Q: What does r2SCAN give for CdAgF5 in No. 15?
A: The formation energy is -1.68 eV/atom.

Task: estimate the r2SCAN result for Rh2PbBi3 in Pm.
Answer: formation energy -0.17 eV/atom

Task: estimate the r2SCAN result for MgMnS2 in P2221.
Answer: formation energy -1.35 eV/atom

Q: What does r2SCAN give for FeRbSe2 in No. 119?
A: The formation energy is -0.85 eV/atom.

Q: What does r2SCAN+rVV10 give for BaPd(OH)4 in I4cm?
A: The formation energy is -1.40 eV/atom.

Task: estimate the r2SCAN+U result for Co7Cs7O16 in No. 81.
Answer: formation energy -1.26 eV/atom

Task: estimate the r2SCAN result for AlLa2O3N in No. 107.
Answer: formation energy -3.05 eV/atom

Task: estimate the PBE result for Mn3Zn2O8 in No. 12.
Answer: formation energy -1.62 eV/atom

Task: estimate the r2SCAN+rVV10 result for beta-LiAsSe2.
Answer: formation energy -0.64 eV/atom

Task: estimate the r2SCAN+rVV10 result for TeSe2 in C2/m.
Answer: formation energy 0.01 eV/atom

Q: What does r2SCAN+rVV10 give for CrLiS2 in No. 141?
A: The formation energy is -1.18 eV/atom.

Task: estimate the r2SCAN result for Pt3B2 in R32.
Answer: formation energy -0.15 eV/atom

Task: estimate the r2SCANh result for V4Ba3O12 in No. 35.
Answer: formation energy -2.85 eV/atom

Q: What does PBE give for SnRh4 in No. 87?
A: The formation energy is -0.19 eV/atom.

Task: estimate the r2SCAN result for OsMg2NaH5 in No. 36.
Answer: formation energy -0.27 eV/atom

Task: estimate the PBE result for beryllium difluoride in No. 131.
Answer: formation energy -3.19 eV/atom
In experiments on BeF2 (quartz type, P3121), the formation enthalpy is -1026.8 kJ/mol (298 K).